Computed values

Crystal	Case	Method	Remark	Result
amorphous HfO2 with 6.7 OH per nm²	reaction HfCl4 → HfCl3* + Cl* at a full inhibitor layer of HCOOH (bound by HCOOH + OH* → CHO2* + H2O; 6.7 per nm²), less one molecule per cell,, 1.19 nm² cell, gas at 10 Pa	transition-state theory on optB88-vdW//r2SCAN+rVV10	not checked against measurements; from a constrained structure, not a true saddle; one patch of a glass that a learned potential made; other bonds change too; the product can fall back, so it assumes a further step that takes 1 s; with estimated vibrations	log10 of the net rate per site in s⁻¹ at 150 °C, for this reaction in the absence of competing ones -0.7; log10 of the net rate per site in s⁻¹ at 250 °C, for this reaction in the absence of competing ones -0.2; log10 of the net rate per site in s⁻¹ at 350 °C, for this reaction in the absence of competing ones -1.5
CH3C(CH2)O on Cu(111)	-	optB88-vdW//rev-vdW-DF2	the same calculation in rev-vdW-DF2 missed its lab check	E_f [CH4(g)/H2O(g)/H2(g) reference] 2.81 eV